DFT results

crystal & space group & system & method & remark & result \\
\hline
Ni3PtPd3Al & C2/c & - & r2SCAN meta-GGA & - & density of states within about 0.4 eV of the Fermi level 0.763 states/eV per atom; spin polarisation near the Fermi level -53.69 %; largest spin moment on one atom 0.763 μB \\
trigonal Ga$_3$Al$_5$N$_7$P & P3m1 & - & HSE06 hybrid DFT & - & density of states within about 0.4 eV of the Fermi level 0.043 states/eV per atom \\
tetragonal Ba$_2$TiRuO$_6$ & I4/mmm & - & GAM & - & density of states within about 0.4 eV of the Fermi level 0.258 states/eV per atom; spin polarisation near the Fermi level -88.26 %; largest spin moment on one atom 1.410 μB \\
rhombohedral barium chromate(V) & R$\bar{3}$m & +0.75% equibiaxial strain in (10$\bar{1}$0) & r²SCAN+SOC & doubtful: the cell's symmetry or starting geometry may have kept it from a lower structure & density of states within about 0.4 eV of the Fermi level 0.398 states/eV per atom; largest spin moment on one atom 0.973 μB \\
Ca8Pd6CuAg & Fmm2 & -3% biaxial strain in the (100) plane & vdW-DF & - & density of states within about 0.4 eV of the Fermi level 0.388 states/eV per atom \\
WMo2TiSe8 & P3m1 & +2.4% uniaxial strain along [11-20] & DFT-LDA & - & density of states within about 0.4 eV of the Fermi level 0.167 states/eV per atom \\
trigonal Co$_6$IrGe$_4$ & P3m1 & - & HSE06 hybrid DFT & - & density of states within about 0.4 eV of the Fermi level 0.299 states/eV per atom; spin polarisation near the Fermi level -23.60 %; largest spin moment on one atom 2.281 μB \\
hexagonal Zr$_2$FeAl$_3$ & P6$_3$/mmc & - & LDA+SOC & not the ground state & density of states within about 0.4 eV of the Fermi level 0.979 states/eV per atom \\